Formula & Symmetry & Case & Theory & Remark & Result \\
\hline
CdZnGe4O10 & Amm2 & -2.4% biaxial strain in the (001) plane & r2SCAN & - & conduction-band effective mass 0.24 m0 \\
SnCdO2 & - & nanosheet & PBE+D3 & doubtful & EA 1.98 eV \\